Relaxed structures from a DFT study of Mg at the coincidence interface of Ir(111) with β-Si3N4(0001)

They can include metastable forms and reference structures, such as a clean host or a free molecule. Learned potentials proposed many of the starting structures, and made any amorphous part.

A periodic cell (Ir125MgN96Si72), relaxed in r2SCAN with the first 67 atoms held:
294
Lattice="13.5935 0 0 -6.7967 11.7723 0 -0.6622 -0.2067 22.9038" pbc="T T T"
Ir -0.175 1.789 1.442
Ir 5.171 1.795 1.435
Ir 10.735 1.868 1.389
Ir 0.954 4.197 1.37
Ir -2.969 6.338 1.383
Ir -3.002 11.196 1.44
Ir -0.253 11.193 1.434
Ir 9.219 4.051 1.47
Ir 7.773 6.46 1.53
Ir -0.32 6.565 1.455
Ir 2.485 6.605 1.521
Ir 5.256 11.116 1.526
Ir -1.621 4.132 1.635
Ir 3.691 4.161 1.587
Ir 6.486 4.155 1.584
Ir -4.312 8.729 1.578
Ir 1.13 8.877 1.57
Ir 3.842 8.855 1.643
Ir -5.702 11.151 1.582
Ir 2.544 11.29 1.57
Ir 2.469 1.737 1.694
Ir 7.839 1.787 1.68
Ir 5.148 6.513 1.658
Ir 6.515 8.815 1.656
Ir -1.596 8.893 1.679
Si 2.797 -0.15 20.997
N 4.523 0.003 20.964
N 11.264 1.145 21
N 2.027 1.412 20.97
N 6.979 1.462 20.963
Si 5.244 1.575 20.997
N 0.154 5.288 21.009
N 8.917 5.367 21.014
N -2.249 8.92 20.965
N 1.953 9.21 21.017
N 6.962 9.413 21.047
Si -1.275 10.36 20.984
Si -1.239 2.528 21.108
Si 9.57 3.732 21.108
N 4.636 4.958 21.062
Si -1.589 5.54 21.111
Si 5.614 6.447 21.135
Si 2.742 7.613 21.112
Si 5.185 9.518 21.121
N -2.284 3.933 21.216
N 4.514 7.858 21.194
N 8.872 -0.081 22.366
Si 10.645 0.282 22.378
Si 7.887 1.444 22.43
Si 1.595 2.211 22.436
N 4.719 2.359 22.413
N 2.426 3.825 22.381
Si 4.23 4.003 22.446
Si 1.222 5.179 22.379
Si 8.481 6.345 22.387
N 6.786 6.453 22.375
N 2.162 6.594 22.355
N -4.546 8.063 22.375
Si -2.733 8.147 22.429
Si -5.604 9.538 22.435
Si 1.342 10.043 22.408
N -0.333 10.408 22.403
N 4.593 10.528 22.363
N -4.419 10.777 22.409
N -0.151 2.511 22.5
N 9.013 2.805 22.5
N -2.12 6.487 22.5
Ir 11.985 1.024 3.637
Ir 1.075 5.691 3.634
Ir 9.28 5.684 3.643
Ir 3.866 0.97 3.736
Ir 6.501 0.972 3.745
Ir 5.149 3.343 3.748
Ir -4.326 10.393 3.739
Ir 1.113 10.442 3.74
Ir -1.618 10.469 3.733
Ir 1.076 0.988 3.8
Ir 9.284 1.031 3.806
Ir -0.256 3.341 3.786
Ir 2.43 3.34 3.829
Ir 7.91 3.364 3.784
Ir 10.625 3.361 3.807
Ir -1.61 5.693 3.783
Ir 3.777 5.709 3.784
Ir 6.53 5.677 3.784
Ir -2.963 8.031 3.802
Ir -0.247 8.045 3.769
Ir 7.908 8.027 3.761
Ir 2.44 8.074 3.771
Ir 5.171 8.06 3.824
Ir 6.554 10.42 3.804
Ir 3.841 10.453 3.761
Ir 7.909 0.221 5.932
Ir -4.351 7.259 5.933
Ir -2.983 9.624 5.946
Ir -0.259 9.63 5.944
Ir -0.273 0.196 6.018
Ir 2.443 0.21 5.976
Ir 5.171 0.215 5.986
Ir 10.637 0.196 5.986
Ir -1.617 2.537 5.977
Ir 1.083 2.552 6.01
Ir 3.815 2.555 5.972
Ir 6.549 2.563 5.97
Ir 9.269 2.58 5.999
Ir -2.982 4.927 5.978
Ir -0.24 4.91 5.971
Ir 2.453 4.928 5.968
Ir 5.154 4.901 5.974
Ir 7.89 4.934 5.985
Ir -1.602 7.255 5.952
Ir 1.13 7.272 5.973
Ir 3.804 7.275 6.01
Ir 6.531 7.26 6.001
Ir -5.688 9.624 5.971
Ir 2.463 9.633 5.972
Ir 5.187 9.626 6.017
Ir -0.244 6.484 8.134
Ir -1.617 8.817 8.114
Ir 1.098 8.835 8.139
Ir -2.97 11.173 8.127
Ir -0.183 11.246 8.142
Ir 2.489 1.748 8.22
Ir 5.195 1.78 8.173
Ir 7.919 1.788 8.18
Ir 10.647 1.787 8.21
Ir -1.601 4.136 8.156
Ir 1.098 4.14 8.2
Ir 3.803 4.13 8.179
Ir 6.546 4.124 8.183
Ir 9.272 4.14 8.213
Ir -3.027 6.52 8.183
Ir 5.158 6.46 8.191
Ir 7.913 6.48 8.193
Ir -4.327 8.825 8.174
Ir 3.802 8.827 8.196
Ir 6.526 8.826 8.222
Ir -5.704 11.202 8.228
Ir 2.484 11.197 8.152
Ir -0.268 1.747 8.255
Ir 2.424 6.481 8.347
Ir 5.175 11.154 8.327
Ir -1.663 5.812 10.242
Ir -1.483 10.407 10.17
Ir 9.298 0.989 10.324
Ir 2.457 3.33 10.332
Ir -0.276 8.021 10.286
Ir 7.952 8.042 10.329
Ir 1.16 10.385 10.349
Ir 3.919 0.909 10.4
Ir 6.713 0.98 10.432
Ir -0.227 3.256 10.421
Ir 5.215 3.283 10.402
Ir 7.956 3.354 10.418
Ir 10.692 3.393 10.426
Ir 6.547 5.69 10.392
Ir 5.129 8.001 10.359
Ir -4.333 10.42 10.36
Ir 11.917 0.915 10.489
Ir 1.166 1.037 10.469
Ir 3.819 5.554 10.469
Ir 9.222 5.773 10.483
Ir 6.614 10.332 10.491
Ir 0.973 5.618 10.578
Ir -2.924 8.201 10.572
Ir 2.325 7.996 10.656
Ir 3.797 10.354 10.682
N 2.152 9.661 11.976
Si 5.162 1.859 12.4
Si 9.343 3.771 12.439
Si -1.436 10.392 12.43
Si -4.159 11.527 12.441
N 4.329 0.216 12.502
N 6.788 1.356 12.5
Si -1.192 2.627 12.487
N -2.424 3.874 12.525
N 0.126 5.423 12.533
N 8.986 5.429 12.528
Si -1.597 5.54 12.495
Si 5.782 6.315 12.462
Si 3.222 6.902 12.498
N 4.779 7.838 12.505
N -2.358 8.923 12.492
Si 5.099 9.557 12.5
N 11.705 1.034 12.605
N 1.589 1.14 12.576
N 4.255 5.412 12.645
N 6.814 9.781 12.6
Mg -0.103 0.046 13.17
Si 1.521 10.227 13.636
N 9.017 0.08 13.683
N -0.262 10.334 13.748
Si 10.751 0.265 13.834
Si 7.91 1.454 13.773
Si 1.494 2.332 13.838
N 2.202 3.929 13.76
N -4.625 7.894 13.794
Si -2.854 8.039 13.839
Si -5.645 9.308 13.839
N 4.688 2.644 13.88
N 8.937 2.883 13.876
Si 3.917 4.206 13.883
Si 1.142 5.359 13.867
Si 8.367 6.258 13.864
N -2.123 6.434 13.904
N 2.233 6.753 13.905
N -4.607 10.71 13.936
N -0.233 2.571 13.967
N 6.618 6.342 13.953
N 4.643 10.413 13.967
N 1.983 9.326 15.14
N 4.512 0.027 15.217
Si -1.243 10.337 15.234
N 11.303 1.079 15.305
N 1.992 1.452 15.29
N 6.971 1.471 15.268
Si 5.216 1.674 15.264
Si 9.505 3.759 15.298
N -2.321 3.951 15.295
N 4.479 5.015 15.336
N 0.171 5.399 15.324
N 8.821 5.384 15.322
Si -1.599 5.576 15.325
Si 5.544 6.425 15.334
Si 2.71 7.702 15.266
N 4.488 7.867 15.265
N -2.299 8.905 15.28
N 6.957 9.33 15.308
Si 5.189 9.487 15.346
Si -4.046 11.607 15.309
Si -1.275 2.542 15.353
Si 1.517 10.168 16.638
N 9.029 0.02 16.666
Si 10.789 0.207 16.732
Si 7.98 1.458 16.692
Si 1.51 2.333 16.729
N 4.733 2.52 16.72
N 9.017 2.9 16.74
N 2.229 3.957 16.723
Si 1.186 5.401 16.734
Si 8.309 6.245 16.741
N 2.203 6.861 16.722
N -4.57 7.872 16.721
Si -2.801 8.057 16.72
Si -5.615 9.304 16.736
N -0.249 10.323 16.669
N -4.578 10.752 16.733
N -0.261 2.496 16.771
Si 3.997 4.137 16.755
N -2.069 6.438 16.764
N 6.538 6.421 16.766
N 4.721 10.359 16.773
N 4.509 0.015 18.116
N 7.002 1.468 18.137
Si 5.228 1.639 18.145
N -2.277 8.902 18.147
N 2.004 9.302 18.105
Si -1.241 10.349 18.122
N 11.31 1.057 18.165
N 2.001 1.455 18.154
Si -1.253 2.504 18.209
Si 9.533 3.755 18.188
N -2.294 3.94 18.214
N 4.521 4.987 18.192
N 0.197 5.402 18.172
N 8.793 5.368 18.172
Si -1.572 5.563 18.199
Si 5.551 6.436 18.212
Si 2.736 7.684 18.171
N 4.503 7.866 18.2
N 6.987 9.324 18.179
Si 5.217 9.487 18.207
Si -4.055 11.604 18.158
N 9.045 0.004 19.609
Si 10.807 0.199 19.596
Si 8.007 1.452 19.57
Si 1.518 2.325 19.591
N -0.254 2.488 19.641
N 4.743 2.5 19.582
N 9.036 2.901 19.631
N 2.25 3.949 19.642
Si 4.032 4.123 19.628
Si 1.197 5.384 19.599
Si 8.317 6.233 19.608
N -2.051 6.42 19.641
N 6.557 6.434 19.633
N 2.243 6.813 19.604
N -4.562 7.862 19.634
Si -2.789 8.037 19.581
Si -5.607 9.314 19.614
Si 1.518 10.145 19.569
N -0.241 10.334 19.552
N 4.719 10.351 19.628
N -4.557 10.74 19.582

A periodic cell (Ir124MgN96Si72), relaxed in r2SCAN with the first 67 atoms held:
293
Lattice="13.5935 0 0 -6.7967 11.7723 0 -0.6622 -0.2067 22.9038" pbc="T T T"
Ir -0.175 1.789 1.442
Ir 5.171 1.795 1.435
Ir 10.735 1.868 1.389
Ir 0.954 4.197 1.37
Ir -2.969 6.338 1.383
Ir -3.002 11.196 1.44
Ir -0.253 11.193 1.434
Ir 9.219 4.051 1.47
Ir 7.773 6.46 1.53
Ir -0.32 6.565 1.455
Ir 2.485 6.605 1.521
Ir 5.256 11.116 1.526
Ir -1.621 4.132 1.635
Ir 3.691 4.161 1.587
Ir 6.486 4.155 1.584
Ir -4.312 8.729 1.578
Ir 1.13 8.877 1.57
Ir 3.842 8.855 1.643
Ir -5.702 11.151 1.582
Ir 2.544 11.29 1.57
Ir 2.469 1.737 1.694
Ir 7.839 1.787 1.68
Ir 5.148 6.513 1.658
Ir 6.515 8.815 1.656
Ir -1.596 8.893 1.679
Si 2.797 -0.15 20.997
N 4.523 0.003 20.964
N 11.264 1.145 21
N 2.027 1.412 20.97
N 6.979 1.462 20.963
Si 5.244 1.575 20.997
N 0.154 5.288 21.009
N 8.917 5.367 21.014
N -2.249 8.92 20.965
N 1.953 9.21 21.017
N 6.962 9.413 21.047
Si -1.275 10.36 20.984
Si -1.239 2.528 21.108
Si 9.57 3.732 21.108
N 4.636 4.958 21.062
Si -1.589 5.54 21.111
Si 5.614 6.447 21.135
Si 2.742 7.613 21.112
Si 5.185 9.518 21.121
N -2.284 3.933 21.216
N 4.514 7.858 21.194
N 8.872 -0.081 22.366
Si 10.645 0.282 22.378
Si 7.887 1.444 22.43
Si 1.595 2.211 22.436
N 4.719 2.359 22.413
N 2.426 3.825 22.381
Si 4.23 4.003 22.446
Si 1.222 5.179 22.379
Si 8.481 6.345 22.387
N 6.786 6.453 22.375
N 2.162 6.594 22.355
N -4.546 8.063 22.375
Si -2.733 8.147 22.429
Si -5.604 9.538 22.435
Si 1.342 10.043 22.408
N -0.333 10.408 22.403
N 4.593 10.528 22.363
N -4.419 10.777 22.409
N -0.151 2.511 22.5
N 9.013 2.805 22.5
N -2.12 6.487 22.5
Ir 11.981 1.026 3.636
Ir 1.071 5.691 3.631
Ir 9.273 5.686 3.644
Ir 3.865 0.968 3.736
Ir 6.497 0.969 3.744
Ir 5.144 3.341 3.745
Ir 1.108 10.443 3.74
Ir -1.624 10.463 3.74
Ir 1.07 0.99 3.797
Ir 9.278 1.033 3.808
Ir -0.256 3.339 3.787
Ir 2.429 3.341 3.837
Ir 7.903 3.367 3.784
Ir 10.617 3.361 3.805
Ir -1.609 5.685 3.804
Ir 3.773 5.708 3.781
Ir 6.516 5.68 3.803
Ir -2.971 8.027 3.804
Ir -0.25 8.046 3.77
Ir 7.906 8.024 3.764
Ir 2.436 8.073 3.772
Ir 5.167 8.062 3.825
Ir -4.334 10.401 3.76
Ir 6.55 10.42 3.804
Ir 3.838 10.453 3.765
Ir 7.903 0.223 5.937
Ir -0.278 0.203 6.011
Ir 2.439 0.205 5.975
Ir 5.163 0.215 5.989
Ir 10.63 0.201 5.983
Ir -1.624 2.546 5.971
Ir 1.085 2.556 6.02
Ir 3.808 2.555 5.985
Ir 6.542 2.564 5.969
Ir 9.262 2.587 6.008
Ir -3.003 4.934 5.981
Ir -0.246 4.916 5.973
Ir 2.449 4.924 5.986
Ir 5.15 4.901 5.974
Ir 7.887 4.936 5.988
Ir -4.364 7.265 5.956
Ir -1.613 7.258 5.956
Ir 1.122 7.269 5.975
Ir 3.796 7.273 6.013
Ir 6.525 7.265 6.018
Ir -5.699 9.62 5.979
Ir -2.99 9.618 5.954
Ir -0.266 9.628 5.951
Ir 2.455 9.635 5.969
Ir 5.182 9.628 6.027
Ir -1.613 4.147 8.149
Ir -0.254 6.486 8.144
Ir -1.629 8.814 8.117
Ir 1.093 8.831 8.14
Ir -2.983 11.175 8.134
Ir -0.193 11.247 8.139
Ir 2.475 11.198 8.147
Ir 2.476 1.781 8.241
Ir 5.178 1.79 8.18
Ir 7.913 1.791 8.182
Ir 10.645 1.792 8.217
Ir 1.101 4.129 8.235
Ir 3.784 4.117 8.195
Ir 6.528 4.129 8.185
Ir 9.254 4.157 8.22
Ir -3.051 6.53 8.195
Ir 5.149 6.455 8.193
Ir -4.351 8.83 8.226
Ir 3.789 8.828 8.193
Ir 6.516 8.84 8.223
Ir -5.714 11.22 8.227
Ir -0.261 1.759 8.253
Ir 7.896 6.516 8.259
Ir 5.168 11.165 8.321
Ir 2.415 6.458 8.357
Ir -1.681 5.813 10.241
Ir -1.476 10.389 10.173
Ir 9.289 0.986 10.322
Ir -0.293 8.026 10.293
Ir 5.078 7.991 10.338
Ir 1.166 10.379 10.347
Ir -4.345 10.462 10.345
Ir 3.972 0.875 10.359
Ir 6.711 0.979 10.437
Ir 1.127 1.05 10.428
Ir -0.28 3.275 10.367
Ir 5.221 3.262 10.403
Ir 7.948 3.358 10.423
Ir 10.667 3.418 10.427
Ir 6.524 5.674 10.384
Ir 11.905 0.941 10.488
Ir 3.776 5.533 10.458
Ir 9.204 5.804 10.498
Ir 7.851 8.104 10.486
Ir 6.563 10.397 10.5
Ir 0.962 5.632 10.557
Ir -2.942 8.208 10.588
Ir 2.308 7.983 10.664
Ir 3.783 10.352 10.665
Mg 2.424 3.266 11.293
N 2.165 9.653 11.966
Si 5.187 1.848 12.41
N 7.005 9.313 12.362
Si 5.241 9.524 12.443
Si -1.437 10.396 12.439
Si -4.202 11.62 12.424
N 4.338 0.214 12.475
N 11.597 1.096 12.513
N 6.818 1.345 12.505
N 1.813 1.393 12.459
Si -1.165 2.589 12.488
Si 9.373 3.771 12.455
N -2.396 3.875 12.512
N 8.992 5.428 12.528
Si -1.577 5.535 12.494
N 0.147 5.46 12.519
Si 5.792 6.309 12.465
Si 3.231 6.9 12.502
N 4.781 7.82 12.472
N -2.347 8.917 12.493
N 4.26 5.403 12.647
Si 1.548 10.226 13.638
N 9.079 0.054 13.68
N 2.215 3.918 13.68
N -0.244 10.334 13.744
Si 10.864 0.22 13.78
Si 7.96 1.425 13.775
N -4.572 7.886 13.834
Si -2.822 8.027 13.85
Si -5.584 9.315 13.802
Si 1.455 2.297 13.859
N 4.722 2.648 13.887
N 8.949 2.881 13.879
Si 3.941 4.205 13.903
Si 1.152 5.368 13.861
Si 8.39 6.265 13.876
N -2.098 6.421 13.906
N 2.25 6.751 13.911
N 4.757 10.364 13.881
N -4.604 10.751 13.878
N -0.235 2.618 13.958
N 6.636 6.327 13.951
N 2.007 9.322 15.139
N 4.52 0.025 15.206
Si -1.227 10.339 15.234
N 11.322 1.056 15.276
N 6.997 1.45 15.265
N 2.008 1.46 15.291
Si 5.239 1.665 15.266
Si -1.267 2.514 15.336
Si 9.518 3.75 15.303
N -2.311 3.936 15.298
N 4.49 5.015 15.345
N 0.19 5.393 15.319
N 8.837 5.376 15.327
Si -1.585 5.557 15.326
Si 5.565 6.426 15.334
Si 2.739 7.703 15.268
N 4.516 7.862 15.253
N -2.27 8.901 15.283
N 7.003 9.301 15.267
Si 5.248 9.484 15.299
Si -4.052 11.61 15.279
Si 1.534 10.166 16.637
N 9.047 0.012 16.669
Si 10.811 0.196 16.703
Si 7.998 1.446 16.694
Si 1.515 2.329 16.726
N 4.753 2.516 16.72
N 9.026 2.892 16.745
N 2.242 3.953 16.707
Si 1.201 5.401 16.731
Si 8.327 6.24 16.744
N 2.22 6.859 16.721
N -4.549 7.864 16.732
Si -2.783 8.05 16.719
Si -5.596 9.296 16.712
N -0.234 10.324 16.669
N 4.747 10.348 16.733
N -4.565 10.748 16.711
N -0.253 2.491 16.764
Si 4.01 4.13 16.759
N -2.054 6.429 16.762
N 6.554 6.414 16.768
N 4.518 0.011 18.113
N 7.011 1.461 18.138
Si 5.239 1.633 18.145
N -2.264 8.898 18.148
N 2.014 9.299 18.107
Si -1.23 10.346 18.119
Si -4.048 11.598 18.144
N 11.32 1.048 18.15
N 2.008 1.452 18.151
Si -1.246 2.496 18.2
Si 9.541 3.749 18.19
N -2.286 3.934 18.217
N 4.528 4.983 18.194
N 0.208 5.399 18.168
N 8.803 5.363 18.176
Si -1.563 5.557 18.198
Si 5.56 6.434 18.209
Si 2.747 7.682 18.171
N 4.512 7.863 18.196
N 6.999 9.32 18.16
Si 5.229 9.486 18.184
N 9.051 0.002 19.612
Si 10.815 0.196 19.586
Si 8.012 1.448 19.572
Si 1.519 2.321 19.587
N -0.252 2.484 19.639
N 4.747 2.498 19.582
N 9.04 2.899 19.634
N 2.254 3.946 19.64
Si 4.036 4.12 19.627
Si 1.201 5.382 19.598
Si 8.321 6.233 19.606
N -2.047 6.418 19.64
N 6.561 6.433 19.635
N 2.249 6.811 19.605
N -4.559 7.862 19.636
Si -2.785 8.036 19.579
Si -5.606 9.314 19.605
Si 1.523 10.145 19.567
N -0.236 10.334 19.555
N 4.728 10.347 19.616
N -4.554 10.74 19.576

A periodic cell (Ir124MgN96Si72), relaxed in r2SCAN with the first 67 atoms held:
293
Lattice="13.5935 0 0 -6.7967 11.7723 0 -0.6622 -0.2067 22.9038" pbc="T T T"
Ir -0.175 1.789 1.442
Ir 5.171 1.795 1.435
Ir 10.735 1.868 1.389
Ir 0.954 4.197 1.37
Ir -2.969 6.338 1.383
Ir -3.002 11.196 1.44
Ir -0.253 11.193 1.434
Ir 9.219 4.051 1.47
Ir 7.773 6.46 1.53
Ir -0.32 6.565 1.455
Ir 2.485 6.605 1.521
Ir 5.256 11.116 1.526
Ir -1.621 4.132 1.635
Ir 3.691 4.161 1.587
Ir 6.486 4.155 1.584
Ir -4.312 8.729 1.578
Ir 1.13 8.877 1.57
Ir 3.842 8.855 1.643
Ir -5.702 11.151 1.582
Ir 2.544 11.29 1.57
Ir 2.469 1.737 1.694
Ir 7.839 1.787 1.68
Ir 5.148 6.513 1.658
Ir 6.515 8.815 1.656
Ir -1.596 8.893 1.679
Si 2.797 -0.15 20.997
N 4.523 0.003 20.964
N 11.264 1.145 21
N 2.027 1.412 20.97
N 6.979 1.462 20.963
Si 5.244 1.575 20.997
N 0.154 5.288 21.009
N 8.917 5.367 21.014
N -2.249 8.92 20.965
N 1.953 9.21 21.017
N 6.962 9.413 21.047
Si -1.275 10.36 20.984
Si -1.239 2.528 21.108
Si 9.57 3.732 21.108
N 4.636 4.958 21.062
Si -1.589 5.54 21.111
Si 5.614 6.447 21.135
Si 2.742 7.613 21.112
Si 5.185 9.518 21.121
N -2.284 3.933 21.216
N 4.514 7.858 21.194
N 8.872 -0.081 22.366
Si 10.645 0.282 22.378
Si 7.887 1.444 22.43
Si 1.595 2.211 22.436
N 4.719 2.359 22.413
N 2.426 3.825 22.381
Si 4.23 4.003 22.446
Si 1.222 5.179 22.379
Si 8.481 6.345 22.387
N 6.786 6.453 22.375
N 2.162 6.594 22.355
N -4.546 8.063 22.375
Si -2.733 8.147 22.429
Si -5.604 9.538 22.435
Si 1.342 10.043 22.408
N -0.333 10.408 22.403
N 4.593 10.528 22.363
N -4.419 10.777 22.409
N -0.151 2.511 22.5
N 9.013 2.805 22.5
N -2.12 6.487 22.5
Ir 11.983 1.027 3.633
Ir 1.075 5.692 3.632
Ir 9.276 5.686 3.647
Ir 3.863 0.97 3.743
Ir 6.5 0.969 3.743
Ir -4.33 10.393 3.743
Ir 1.109 10.447 3.737
Ir -1.622 10.466 3.741
Ir 1.074 0.988 3.798
Ir 9.279 1.034 3.814
Ir -0.269 3.342 3.806
Ir 2.43 3.341 3.828
Ir 5.158 3.338 3.761
Ir 7.908 3.367 3.787
Ir 10.619 3.364 3.807
Ir -1.614 5.699 3.784
Ir 3.775 5.708 3.78
Ir 6.529 5.686 3.787
Ir -2.968 8.033 3.809
Ir -0.249 8.047 3.77
Ir 7.908 8.03 3.769
Ir 2.44 8.084 3.783
Ir 5.171 8.061 3.822
Ir 6.551 10.42 3.805
Ir 3.842 10.458 3.762
Ir 7.912 0.226 5.949
Ir -0.28 0.204 6.018
Ir 2.437 0.214 5.976
Ir 5.174 0.217 5.995
Ir 10.632 0.207 5.996
Ir -1.621 2.544 5.978
Ir 1.084 2.558 6.007
Ir 3.812 2.556 5.979
Ir 6.542 2.567 5.968
Ir 9.268 2.585 6.013
Ir -2.987 4.933 5.984
Ir -0.242 4.923 5.971
Ir 2.452 4.928 5.969
Ir 5.152 4.905 5.97
Ir 7.886 4.936 5.987
Ir -4.361 7.264 5.951
Ir -1.607 7.261 5.959
Ir 1.123 7.273 5.975
Ir 3.801 7.276 6.01
Ir 6.528 7.264 6.016
Ir -5.694 9.626 5.979
Ir -2.991 9.625 5.956
Ir -0.261 9.636 5.952
Ir 2.46 9.634 5.964
Ir 5.18 9.632 6.022
Ir -0.247 6.492 8.136
Ir -1.625 8.825 8.12
Ir 1.099 8.841 8.142
Ir -2.982 11.184 8.13
Ir 2.474 1.756 8.226
Ir 5.199 1.784 8.182
Ir 7.94 1.794 8.204
Ir 10.617 1.78 8.238
Ir -1.607 4.146 8.162
Ir 1.089 4.143 8.198
Ir 3.804 4.132 8.179
Ir 6.547 4.125 8.183
Ir 9.266 4.145 8.228
Ir -3.043 6.534 8.191
Ir 5.156 6.457 8.182
Ir -4.345 8.827 8.227
Ir 3.794 8.831 8.196
Ir 6.52 8.842 8.225
Ir -5.712 11.215 8.221
Ir 2.474 11.213 8.16
Ir -0.169 11.267 8.162
Ir -0.278 1.758 8.262
Ir 2.422 6.485 8.34
Ir 7.907 6.519 8.253
Ir 5.159 11.171 8.331
Ir -1.486 10.417 10.169
Ir 2.452 3.339 10.332
Ir -1.664 5.848 10.251
Ir -0.283 8.036 10.291
Ir 5.092 7.964 10.332
Ir -4.333 10.449 10.347
Ir 1.168 10.383 10.34
Ir 3.926 0.917 10.397
Ir 11.913 0.928 10.44
Ir 6.768 0.968 10.413
Ir -0.239 3.261 10.412
Ir 5.23 3.281 10.406
Ir 7.959 3.387 10.406
Ir 10.676 3.469 10.39
Ir 6.533 5.679 10.392
Ir 1.191 1.05 10.495
Ir 3.813 5.545 10.475
Ir 9.215 5.809 10.499
Ir 7.851 8.112 10.478
Ir 6.578 10.421 10.498
Ir 0.973 5.621 10.566
Ir -2.934 8.217 10.589
Ir 3.809 10.308 10.631
Ir 2.316 7.981 10.654
Mg 9.374 0.947 11.284
N 2.168 9.648 11.954
Si 5.198 1.837 12.399
N 7.008 9.319 12.366
Si 5.247 9.52 12.437
Si -1.431 10.388 12.431
N 4.341 0.202 12.489
N 11.384 1.139 12.477
N 1.706 1.232 12.495
N 6.835 1.334 12.506
Si -1.233 2.566 12.47
Si 9.356 3.787 12.451
N -2.417 3.887 12.495
N 0.148 5.407 12.518
N 8.983 5.439 12.529
Si -1.574 5.528 12.497
Si 5.788 6.301 12.475
Si 3.228 6.895 12.504
N 4.784 7.816 12.471
N -2.337 8.904 12.491
Si -4.189 11.55 12.451
N 4.254 5.397 12.648
N 9.061 0.072 13.607
Si 1.534 10.212 13.622
N -0.248 10.328 13.744
Si 10.862 0.209 13.806
Si 7.92 1.446 13.819
Si 1.447 2.289 13.807
N 2.194 3.904 13.768
N -4.573 7.873 13.838
Si -2.823 8.02 13.85
Si -5.587 9.294 13.813
N -0.271 2.566 13.917
N 4.722 2.635 13.873
N 8.929 2.889 13.884
Si 3.908 4.181 13.884
Si 1.154 5.335 13.868
Si 8.384 6.26 13.882
N -2.094 6.416 13.906
N 2.236 6.745 13.905
N 4.76 10.365 13.88
N -4.566 10.69 13.908
N 6.632 6.323 13.957
N 2.007 9.329 15.128
N 4.514 0.018 15.212
N 4.507 7.856 15.249
Si -1.235 10.332 15.235
N 11.31 1.049 15.282
N 1.994 1.448 15.27
N 6.978 1.448 15.288
Si 5.214 1.661 15.266
Si -1.268 2.507 15.322
Si 9.517 3.75 15.309
N -2.315 3.929 15.294
N 4.481 5.001 15.333
N 0.18 5.384 15.322
N 8.834 5.372 15.332
Si -1.587 5.552 15.328
Si 5.553 6.41 15.334
Si 2.73 7.695 15.261
N -2.268 8.891 15.284
N 6.996 9.292 15.273
Si 5.244 9.474 15.301
Si -4.061 11.603 15.286
Si 1.527 10.162 16.632
N 9.04 0.01 16.654
Si 10.806 0.189 16.71
Si 7.993 1.446 16.707
Si 1.515 2.321 16.709
N 4.74 2.512 16.72
N 9.023 2.889 16.749
N 2.235 3.949 16.726
Si 1.194 5.392 16.732
Si 8.32 6.238 16.747
N 2.211 6.858 16.717
N -4.554 7.86 16.734
Si -2.787 8.045 16.72
Si -5.6 9.292 16.716
N -0.238 10.32 16.668
N 4.742 10.343 16.734
N -4.57 10.743 16.72
N -0.258 2.485 16.75
Si 4 4.13 16.754
N -2.061 6.423 16.763
N 6.547 6.408 16.767
N 4.515 0.008 18.114
N 2.004 1.449 18.144
N 7.007 1.459 18.144
Si 5.231 1.631 18.145
N -2.266 8.895 18.147
N 2.011 9.299 18.103
Si -1.234 10.344 18.12
Si -4.053 11.597 18.147
N 11.318 1.045 18.15
Si -1.246 2.495 18.193
Si 9.54 3.749 18.192
N -2.288 3.932 18.215
N 4.524 4.981 18.191
N 0.203 5.398 18.17
N 8.799 5.361 18.178
Si -1.565 5.555 18.199
Si 5.556 6.43 18.209
Si 2.743 7.679 18.168
N 4.508 7.86 18.195
N 6.995 9.317 18.163
Si 5.226 9.481 18.186
N 9.05 0.002 19.608
Si 10.815 0.195 19.588
Si 8.011 1.448 19.575
Si 1.519 2.32 19.582
N -0.254 2.482 19.635
N 4.745 2.497 19.582
N 9.039 2.897 19.635
N 2.252 3.945 19.643
Si 4.034 4.12 19.626
Si 1.2 5.38 19.598
Si 8.319 6.232 19.608
N -2.049 6.416 19.641
N 6.559 6.432 19.635
N 2.246 6.811 19.604
N -4.56 7.861 19.637
Si -2.786 8.034 19.58
Si -5.607 9.313 19.607
Si 1.522 10.143 19.565
N -0.237 10.332 19.554
N 4.726 10.346 19.617
N -4.555 10.739 19.579
